Simulation summary

- Rh [Fm-3m], cleavage through a sheet of Pb on Rh sites in the (111) plane, 4.0 Pb per nm² or 1 per 4 primitive cells of the plane, neutral cell, cut between atomic planes 2.19 Å apart, with Pb in the crystal before cleaving: r2SCAN (remark: r2SCAN probably overstates the clean faces' magnetism) Bader charge on Pb 0.66 e, minimum Pb-Rh distance 2.687 Å, expansion perpendicular to the sheet 0.20 Å